{"compound": "GaAlO3", "space_group": "R32", "system": "+2.4% uniaxial strain along [0001]", "method": "PET-OMAD-S+D3(BJ) (machine-learned potential)", "energy relative to the unstrained cell [meV/atom]": 5.088, "uniaxial stress, positive in tension [GPa]": 7.583}
{"compound": "Gd1 La1 O3", "space_group": "No. 156", "system": "+2% biaxial strain parallel to (0001)", "method": "MACE-MPA-0 (machine-learned potential)", "energy relative to the unstrained cell [meV/atom]": 8.639, "mean in-plane stress, positive in tension [GPa]": 4.324}
{"compound": "Hf2 O8 Ti1 Zr1", "space_group": "No. 10", "system": "uniaxial strain ε = +1% along [001]", "method": "SevenNet-0+D3(BJ) (machine-learned potential)", "energy relative to the unstrained cell [meV/atom]": 0.424, "uniaxial stress, positive in tension [GPa]": 1.147}
{"compound": "Bi1 P1 Zn3", "space_group": "No. 25", "system": "+2.4% biaxial strain parallel to (001)", "method": "revTPSS", "remark": "doubtful", "energy relative to the unstrained cell [meV/atom]": 1.469}
{"compound": "Fe1 Ru1 Se2 Te2", "space_group": "No. 10", "system": "+0.5% biaxial strain parallel to (100)", "method": "r²SCAN", "remark": "doubtful", "energy relative to the unstrained cell [meV/atom]": 0.667, "mean in-plane stress, positive in tension [GPa]": 1.150}
{"compound": "tausonite (SrTiO₃)", "system": "uniaxial strain ε = +0.75% along [111]", "method": "rigid-ion Morse (force field)", "energy relative to the unstrained cell [meV/atom]": 0.635, "uniaxial stress, positive in tension [GPa]": 2.244}
{"compound": "low quartz (SiO₂)", "system": "-3% biaxial strain parallel to (0001)", "method": "Tersoff (force field)", "energy relative to the unstrained cell [meV/atom]": 8.274, "mean in-plane stress, positive in tension [GPa]": -3.232}
{"compound": "Ge1 Pt2 Si1", "space_group": "No. 31", "system": "+2% biaxial strain in (010), no Poisson relaxation", "method": "SevenNet-l3i5 (machine-learned potential)", "energy relative to the unstrained cell [meV/atom]": 12.22, "mean in-plane stress, positive in tension [GPa]": 5.653}
{"compound": "InGa5N6", "space_group": "P3m1", "system": "-1.5% biaxial strain in the (0001) plane", "method": "GFN1-xTB (tight binding)", "energy relative to the unstrained cell [meV/atom]": 3.864, "mean in-plane stress, positive in tension [GPa]": -3.110}
{"compound": "As1 Ga1 Sn2 Y2", "space_group": "No. 38", "system": "uniaxial strain ε = -0.8% along [100]", "method": "MACE-MPA-0 (machine-learned potential)", "energy relative to the unstrained cell [meV/atom]": 0.396, "uniaxial stress, positive in tension [GPa]": -0.668}
{"compound": "2H-AgCoO₂", "space_group": "No. 194", "system": "+2.25% biaxial strain parallel to (0001)", "method": "r²SCAN", "energy relative to the unstrained cell [meV/atom]": 11.93, "mean in-plane stress, positive in tension [GPa]": 7.494}
{"compound": "FeSi-type RuSi", "system": "+3% strain along the [111] axis, no transverse cell relaxation", "method": "vdW-DF-cx", "energy relative to the unstrained cell [meV/atom]": 14.23, "uniaxial stress, positive in tension [GPa]": 11.15}